Computed values

| Compound | Symmetry | Method | Remark | Result |
|---|---|---|---|---|
| cubic Th-Pd-Sn compound ThPdSn | F-43m | AM05 | without LO-TO splitting | maximum zone-center phonon frequency (no LO-TO splitting) 140 1/cm |
| trigonal cadmium zinc sulfide (CdZn2S3) | P3m1 | GGA-PBEsol | - | theoretical lowest direct bandgap 1.589 eV |